{"compound": "FePd2Ni6", "space_group": "No. 12", "system": "(100)-oriented surface, 10.2 Å thin film", "method": "HISS", "remark": "doubtful: the run may have ended in a false, metastable or unconverged electronic or spin state", "work function Φ [eV]": 4.3}
{"compound": "Rb2As2SSe3", "space_group": "No. 1", "system": "neutral native S interstitial, 32-atom host supercell", "method": "HSE06 hybrid DFT", "largest host-atom relaxation distance [Å]": 1.250}